DFT results

| compound | system | functional | remark | integrated IR intensity of a single line as high as the loss peak, per cell [km/mol] |
|---|---|---|---|---|
| pristine Ru(0001) | loss peak (mostly the O-C stretch of CH3 bonded to O) in the infrared difference spectrum (after less before, reacting groups only, field normal to the surface, 20 cm-1 line width) of the step OMe* + H* → MeOH (earlier: MeOH dissociates at a bond to H), 1.0 nm² cell | r2SCAN+rVV10 | not checked against measurements; the product may have lower forms | 58 |
| 2×1-reconstructed (100) face of silicon with each row consisting of identically oriented NH2–Si–Si–H dimers | loss peak (mostly the scissor of NH2 bonded to Si) in the infrared difference spectrum (after less before, reacting groups only, field normal to the surface, 20 cm-1 line width) of the step N-H* + HfCl4 → N-HfCl3* + HCl, 1.2 nm² cell | r2SCAN+rVV10 | not checked against measurements; this method's intensities are noisy on Si and Ge, and weak ones by twofold or more; the product may have lower forms | 19 |
| H-covered Ge(001)-2×1, with its top layer of Si | loss peak (mostly the Si-H stretch of SiH2 bonded to two Ge; the higher in wavenumber of 2 such) in the infrared difference spectrum (after less before, reacting groups only, field normal to the surface, 20 cm-1 line width) of the step H* + H* → H2(g) (with both atoms from the first of two neighbouring top atoms that aren't dimerised (SiH-H and SiH-H); each site atom also has an outer H), 2.6 nm² cell | r2SCAN+rVV10 | not checked against measurements; this method's intensities are noisy on Si and Ge, and weak ones by twofold or more; the product may have lower forms | 24 |
| α-cristobalite SiO2(101) with 4.9 single silanols per nm² | loss peak (mostly the Si-H stretch of SiH3 bonded to O) in the infrared difference spectrum (after less before, reacting groups only, field normal to the surface, 20 cm-1 line width) of the step O-SiH3* + H2O → O-SiH2(OH)* + H2 (earlier: SiH3(NiPr2) binds at O-H and loses NiPr2 as HNiPr2), 1.6 nm² cell | r2SCAN+rVV10 | not checked against measurements; the product may have lower forms | 25 |
| hydroxylated monoclinic HfO2(-111) slab carrying 2.3 bridging and 2.3 terminal OH groups per square nanometer | loss peak (mostly the O-H stretch of weakly hydrogen-bonded OH bonded to Hf) in the infrared difference spectrum (after less before, reacting groups only, field normal to the surface, 20 cm-1 line width) of the step (O)2HfCl2* + H2O → (O)2HfCl(OH)* + HCl (earlier: HfCl4 binds at O-H and loses Cl as HCl, then the grafted group loses Cl as HCl to another O-H), 1.3 nm² cell | r2SCAN+rVV10 | not checked against measurements; the product may have lower forms | 20 |
| hydroxylated α-Al2O3(0001), with 15.3 bridging OH per nm² | loss peak (mostly the O-H stretch of hydrogen-bonded OH bonded to two Al and Hf; the lower in wavenumber of 2 such) in the infrared difference spectrum (after less before, reacting groups only, field normal to the surface, 20 cm-1 line width) of the step O-H* + O-HfCl3* → (O)2HfCl2* + HCl (earlier: HfCl4 binds at O-H and loses Cl as HCl), 1.4 nm² cell | r2SCAN+rVV10 | not checked against measurements; the product may have lower forms | 3.6 |
| 4H-SiC(0001) slab with one H adsorbed on every first-layer Si atom | loss peak (mostly the Si-H stretch of SiH bonded to three C) in the infrared difference spectrum (after less before, reacting groups only, field normal to the surface, 20 cm-1 line width) of the step Si-H* + HfCl4 → Si-HfCl3* + HCl, 1.0 nm² cell | r2SCAN+rVV10 | not checked against measurements; the product may have lower forms | 80 |
| AlN(10-10) with NH2 and H coadsorbed one per site on all first-layer Al and N atoms respectively | loss peak (mostly the N-H stretch of weakly hydrogen-bonded NH bonded to three Al) in the infrared difference spectrum (after less before, reacting groups only, field normal to the surface, 20 cm-1 line width) of the step N-H* + Hf(NEtMe)4 → N-Hf(NEtMe)3* + HNEtMe, 0.9 nm² cell | r2SCAN+rVV10 | not checked against measurements; noisy force constants; the product may have lower forms | 16 |